Simulation summary

ZnO, layered hexagonal, buckling suppressed by constraint, Cd dopant on 8.33% of cation sites, lattice-matched in plane to wurtzite (0001), biaxially strained by -1%, one SQS supercell (Zn44Cd4O48) by HSE06 on r²SCAN+rVV10 geometries (remark: not checked against measurements) -> E_VBM − E_VBM(wurtzite film), aligned at the anions 0.07 eV, conduction-band minimum (CBM) position vs. that of the WZ film, with energies lined up at the anions 0.44 eV
layered hexagonal (held flat) AlN with Zn on 8.33% of the cation sites and Hf on 8.33% of the cation sites, clamped to the wurtzite phase's (0001) plane at -3% biaxial strain, one quasi-random Al40Zn4Hf4N48 cell by HSE06 on r²SCAN+rVV10 geometries (remark: not checked against measurements) -> E_VBM − E_VBM(wurtzite film), aligned at the anions 1.02 eV, conduction-band minimum (CBM) position vs. that of the WZ film, with energies lined up at the anions 0.75 eV